[GGA-PBEsol] Ga4Al3P7 in R3m, no. 160: E_f = -0.5 eV per atom
[GGA-PBEsol] YNi2GeP in I4mm, no. 107: E_f = -1.0 eV per atom
[HSE] CaRuNiSi2 in I-4m2: E_f = -0.7 eV per atom
[r²SCAN] InGaY4N6 in Cm, no. 8: E_f = -1.2 eV per atom
[DFT-LDA] Ca2Cu2BiAs in P-6m2: E_f = -0.6 eV per atom
[HSE] Li2MnSnSe4 in I-4, no. 82: E_f = -1.0 eV per atom
[optB86b-vdW] Cd2Nb2S7 in C2/m, no. 12 (remark: doubtful: it includes the strain energy of another functional's geometry): E_f = -0.7 eV per atom
[r²SCAN] LuAgO in P4/nmm, no. 129: E_f = -2.2 eV per atom
[PET-OMat-S (machine-learned potential)] LaAu2ZnGa in I-4m2, no. 119 (remark: doubtful: it relaxed to a cell whose proportions differ from the given one's by over 8%): E_f = -0.6 eV per atom
[GGA-PBEsol] AlInGa2O4F4 in Amm2, no. 38: E_f = -2.3 eV per atom
[r²SCAN] LaAuZnSb2 in P3m1: E_f = -0.7 eV per atom
[MS0] Ta2WC2Si in I4mm, no. 107: E_f = 0.0 eV per atom
[optB88-vdW] Pb6HgSe7 in I4/mmm: E_f = -0.5 eV per atom
[SCAN+rVV10] Li2InGaSe4 in I-4, no. 82: E_f = -1.0 eV per atom
[WC] Rh3PtAl4 in P4/mmm, no. 123: E_f = -1.0 eV per atom
[r²SCAN] Cu2CdSnSe3Te in Cm: E_f = -0.4 eV per atom
[HSE] CsLaTi2O6 in C2/m, no. 12: E_f = -3.1 eV per atom
[GGA-PBEsol] GaBP2 in Cm: E_f = -0.2 eV per atom
[r²SCAN] Cs2Au6Se3S in Cm, no. 8: E_f = -0.5 eV per atom
[GGA-PBEsol] Zn3SO2 in Pm, no. 6: E_f = -1.2 eV per atom
[PET-OMat-S+D3(BJ) (machine-learned potential)] Ga4TeSeS2 in Cm, no. 8: E_f = -0.5 eV per atom
[LAK] TiNbAl6 in C2/m (remark: doubtful: it includes the strain energy of another functional's geometry): E_f = -0.5 eV per atom
[DFT-LDA] Ag5Au in Pmmm, no. 47: E_f = 0.0 eV per atom
[r²SCAN] MoV2B6 in P6/mmm, no. 191: E_f = -0.6 eV per atom
[HSE] VMoS2Se2 in P-6m2, no. 187 (remark: doubtful: it includes the strain energy of another functional's geometry): E_f = -0.9 eV per atom
[HSE] Nb3TiCN2 in Imm2, no. 44: E_f = -1.0 eV per atom
[HSE] MgHg3STe3 in Amm2: E_f = -0.4 eV per atom
[HSE] TiSi5Mo2Ru4 in I4/mmm, no. 139: E_f = -0.7 eV per atom
[SevenNet-l3i5 (machine-learned potential)] LaRu2Si2N in I4/mmm: E_f = -0.8 eV per atom
[GGA-PBEsol] CaIrRuSn2 in I-4m2: E_f = -0.3 eV per atom
[HSE] Mo2SnN in R3m, no. 160: E_f = 0.1 eV per atom
[HSE] La3GdY4Bi4 in C2/m, no. 12: E_f = -0.8 eV per atom